DFT results

When Pb substituting for Zr in Zr3O (P6322) (1 in 18) is calculated with DFT-r2SCAN, the cell parameter a is 5.662 Å, the unit cell dimension c is 5.224 Å, the avg. dopant–NN distance (2 neighbors) is 2.751 Å and the atomic volume change ΔΩ/Ω_0 is 0.965 %.
We ran DFT-r2SCAN on a Hg-on-Cd substitution (Hg_Cd) (next to 4 S) in Cd2 S5 Se1 Zn4 (Pm) (1/4 substitution) and found that its cell parameter a is 6.901 Å, its cell length b is 3.941 Å, its unit cell dimension c is 9.663 Å, its avg. dopant–NN distance (4 neighbors) is 2.543 Å and its atomic volume change ΔΩ/Ω_0 is 0.172 %.
We ran DFT-PBEsol on MnAu5Al (P4/mmm) (remark: doubtful) and found that its cell parameter a is 4.150 Å and its average nearest-neighbor distance is 2.656 Å.
When a Sc-on-Mg substitution (Sc_Mg) (4-fold site) in magnesium orthosilicate (Mg₂SiO₄) (Cmc2₁) (1/12 substitution) is calculated with DFT-r2SCAN, the cell parameter a is 2.779 Å, the cell length b is 9.444 Å, the unit cell dimension c is 9.393 Å, the avg. dopant–NN distance (4 neighbors) is 2.190 Å and the atomic volume change ΔΩ/Ω_0 is 1.564 %.
We ran DFT-r2SCAN on Li substituting for Zn in TiAu3Zn2 (P4/mmm) (1 in 8) and found that its cell parameter a is 3.078 Å, its unit cell dimension c is 10.13 Å, its avg. dopant–NN distance (14 neighbors) is 2.906 Å and its atomic volume change ΔΩ/Ω_0 is -0.524 %.
We ran DFT-r2SCAN on an Ir-on-Pd substitution (Ir_Pd) in CsCl-type PdCu (1/16 substitution) and found that its cell parameter a is 2.978 Å, its avg. dopant–NN distance (8 neighbors) is 2.565 Å and its atomic volume change ΔΩ/Ω_0 is -0.200 %.
When N1 Ti1 Zr2 (Immm) is calculated with DFT-r2SCAN, the cell parameter a is 3.326 Å, the cell length b is 4.083 Å, the unit cell dimension c is 9.967 Å, the density is 5.994 g cm⁻³, the average nearest-neighbor distance is 2.148 Å and the min. internuclear distance is 2.042 Å.
When Ni substituting for Al (site 3 of 4) in CaY3Al8 (R3m) (1 in 32) is calculated with DFT-r2SCAN, the cell parameter a is 5.547 Å, the unit cell dimension c is 27.23 Å, the avg. dopant–NN distance (6 neighbors) is 2.653 Å and the atomic volume change ΔΩ/Ω_0 is -0.875 %.
When a Te-on-Se substitution (Te_Se) (site 1 of 3) in Cu3 Sb1 Se4 (Pmn2₁) (1/16 substitution) is calculated with DFT-r2SCAN, the cell parameter a is 8.001 Å, the cell length b is 6.920 Å, the unit cell dimension c is 6.626 Å, the avg. dopant–NN distance (4 neighbors) is 2.602 Å and the atomic volume change ΔΩ/Ω_0 is 1.391 %.
We ran DFT-r2SCAN on Fe1 Ni4 Pt4 (I4/mmm) and found that its cell parameter a is 7.863 Å and its unit cell dimension c is 3.780 Å.
When Sc substituting for Ta in M-YTaO4 (C2/c) (1 in 4) is calculated with DFT-r2SCAN, the cell parameter a is 7.019 Å, the cell length b is 10.95 Å, the unit cell dimension c is 5.128 Å, the avg. dopant–NN distance (4 neighbors) is 2.059 Å and the atomic volume change ΔΩ/Ω_0 is 0.852 %.
When a Na-on-Ca substitution (Na_Ca) (11-fold site) in Ca3 O1 Si1 (Imma) (1/18 substitution) is calculated with DFT-r2SCAN, the cell parameter a is 6.656 Å, the cell length b is 9.310 Å, the unit cell dimension c is 6.653 Å, the avg. dopant–NN distance (2 neighbors) is 2.371 Å and the atomic volume change ΔΩ/Ω_0 is -0.616 %.
When Al2 As1 In1 Sb2 (Imm2) is calculated with DFT-r2SCAN, the cell parameter a is 4.352 Å, the cell length b is 12.97 Å and the unit cell dimension c is 6.147 Å.
We ran DFT-r2SCAN on Fe substituting for Ni (site 1 of 2) in Cs4CdNi3F12 (R-3m) (1 in 6) and found that its cell parameter a is 6.205 Å, its unit cell dimension c is 30.09 Å, its avg. dopant–NN distance (6 neighbors) is 2.049 Å and its atomic volume change ΔΩ/Ω_0 is 0.570 %.
When a Pt-on-Zn substitution (Pt_Zn) in B3 zinc oxide (1/16 substitution) is calculated with DFT-r2SCAN, the cell parameter a is 4.579 Å, the avg. dopant–NN distance (4 neighbors) is 2.171 Å and the atomic volume change ΔΩ/Ω_0 is 1.757 %.
We ran DFT-HSE06 on a Se-on-S substitution (Se_S) (next to 2 Hf and 1 Zr) in a sheet of ordered Hf₀.₇₅Zr₀.₂₅S₂ (1/24 substitution) and found that its cell parameter a is 7.288 Å, its thickness between the outermost atoms is 3.073 Å, its avg. dopant–NN distance (3 neighbors) is 2.675 Å and its per-atom area change ΔA/A_0 is 0.260 %.